Calculated properties

With DFT (r2SCAN), we obtain for TiO2 [Fd-3m] a shear modulus of 18 GPa and a Young's modulus (Y) of 52 GPa. Measurements on TiO2 (phase not stated) find a Young's modulus of 280 GPa (typical, dense ceramic). Measurements on TiO2 (rutile, P42/mnm) find a shear modulus of 112.4 GPa (298 K, isotropic average). With DFT (r2SCAN), we obtain for LaErO3 [Pnma] an E_f of -3.82 eV per atom. Calculations on BiF4 [I41/amd] with DFT (r2SCAN) yield an E_f of -2.15 eV per atom. Calculations on Mg2FeIr5B2(110) [P4/mbm] with DFT (r2SCAN) yield a r²SCAN adsorption energy of H of -0.94 eV, a CO adsorption energy (r2SCAN) of -1.734 eV and an atomic hydrogen adsorption energy minus CO adsorption energy from the r²SCAN meta-GGA of 0.79 eV. Calculations on Pd8CuAu2(31-1) [C2/m] with DFT (r2SCAN) yield a surface energy per unit area of 1.60 J/m². With r2SCAN, from the Fermi surface, we obtain for Cu15Al4Sn [P4/m] a mean intraband plasma frequency of 7.23 eV. Calculations on TiMo3 [Immm] with DFT (r2SCAN) yield an E_f of -0.13 eV per atom. With DFT (r2SCAN), we obtain for Zr4Ti3(10-12) [P63/m] a surface energy per unit area of 1.96 J/m². With BEEF-vdW, on RPBE's structures, we obtain for Zr4C3N(01-18) [R-3m] a ΔE_ads of O* (DFT, BEEF-vdW) of -0.40 eV. With DFT (r2SCAN), we obtain for SrPd2In(10-12) [P63/mmc] a surface energy per unit area of 0.89 J/m². With r2SCAN+rVV10, we obtain for orthorhombic perovskite ScAlO3 a net spin moment of 0.00 μ_B/atom. With HSE06+D3, we obtain for W7MoS16 [P-6m2] an E_f of -0.92 eV per atom.